Calculated properties

monoclinic Sn$_{2}$NiCu$_{4}$Ag in Pm, +1% isotropic strain within the (010) plane / r2SCAN meta-GGA / longest Ag–neighbour distance in the first coordination sphere: 2.938 angstrom / perpendicular strain ε$_{⊥}$ along the (010) normal: -0.921 %
Y3AgPd2Si2Ge in Amm2, +3% uniaxial strain along [100] / r2SCAN meta-GGA / longest Ag–neighbour distance in the first coordination sphere: 3.291 angstrom / average strain perpendicular to the loading direction: -1.197 %
orthorhombic silver(I) tricyanomethanide (AgC$_{4}$N$_{3}$) in Ima2, -0.8% isotropic strain within the (010) plane / r2SCAN+D3(BJ) / longest Ag–neighbour distance in the first coordination sphere: 2.229 angstrom / perpendicular strain ε$_{⊥}$ along the (010) normal: 1.804 %
orthorhombic In$_{4}$AuAgYb$_{2}$ in Amm2, under uniaxial strain of +3% in the [010] direction / r2SCAN meta-GGA / longest Ag–neighbour distance in the first coordination sphere: 3.303 angstrom / average strain perpendicular to the loading direction: -0.959 %
Ag2GeSSe2 in Cmc21, -2.4% biaxial strain in the (001) plane / HSE06 hybrid DFT / longest Ag–neighbour distance in the first coordination sphere: 2.711 angstrom / perpendicular strain ε$_{⊥}$ along the (001) normal: 2.112 %
orthorhombic Ag$_{3}$Pt$_{5}$ in Amm2 / r2SCAN meta-GGA / longest Ag–neighbour distance in the first coordination sphere: 2.942 angstrom
monoclinic Ag$_{3}$Au$_{8}$ in C2/m, +1.5% isotropic strain within the (001) plane / r2SCAN meta-GGA / longest Ag–neighbour distance in the first coordination sphere: 2.956 angstrom / perpendicular strain ε$_{⊥}$ along the (001) normal: -2.256 %
orthorhombic silver metasilicate (Ag$_{2}$SiO$_{3}$) in P2$_{1}$2$_{1}$2$_{1}$ / r2SCAN meta-GGA / longest Ag–neighbour distance in the first coordination sphere: 2.902 angstrom
CsNpAgS3 in Cmcm / GGA-PBEsol / longest Ag–neighbour distance in the first coordination sphere: 2.510 angstrom
Ir2AgRu4 in Imm2, at 2 GPa / r2SCAN meta-GGA / longest Ag–neighbour distance in the first coordination sphere: 2.838 angstrom / relative volume variation: -0.721 %
orthorhombic AgCoW$_{2}$ in Pmm2, 4 GPa / r2SCAN meta-GGA / longest Ag–neighbour distance in the first coordination sphere: 2.852 angstrom / relative volume variation: -1.573 %
monoclinic Sn$_{8}$PdAgNi$_{4}$ in C2/m, -1% isotropic strain within the (001) plane / r2SCAN meta-GGA / longest Ag–neighbour distance in the first coordination sphere: 2.875 angstrom / perpendicular strain ε$_{⊥}$ along the (001) normal: 0.877 %